| Compound | Space group | System | Method | Remark | Result |
|---|---|---|---|---|---|
| orthorhombic Sr5Ag2Zn | Fmmm, orthorhombic | K atom occupying a Sr lattice site (K_Sr) (9-fold site), 1 out of 20 | TM | - | density of states within about 0.4 eV of the Fermi level 0.782 states/eV per atom |
| hexagonal Ru4Rh3Ni(11-20) surface | P-6m2, hexagonal | film thickness 4.0 Å | r2SCAN | - | net magnetic moment 0.70 μB per atom |
| tetragonal Sr4Zn(101) surface | I4/m, tetragonal | film thickness 3.7 Å | WC | doubtful: so small a gap may close between the k-points | computed band gap 0.02 eV |
| tetragonal La2Sb4O8BrCl | I4/mmm, tetragonal | - | SevenNet-0+D3(BJ) (machine-learned potential) | - | bulk modulus 66 GPa |
| trigonal ZrP2O6F2 | P-3m1, trigonal | freestanding sheet, 1 ML | HSE06+D3 | - | cleavage energy 0.20 J/m² |
| 1T-TiSe2 | - | As atom occupying a Ti lattice site (As_Ti), 1 out of 9 | r2SCAN | - | density of states within about 0.4 eV of the Fermi level 0.247 states/eV per atom |
| SnSi3C2Ge2 | Fmm2 | neutral Li interstitial, 32-atom cell, from the pure elements | r2SCAN | doubtful: the cells may differ in a second way, such as a distortion that only some of them made, so their differences needn't come from the stated change | formation energy -0.38 eV |
| rhombohedral NaHS | R3m, rhombohedral | Te atom occupying a S lattice site (Te_S), 1 out of 12 | revTPSS | doubtful: it includes the strain energy of another functional's geometry | substitution energy 1.14 eV |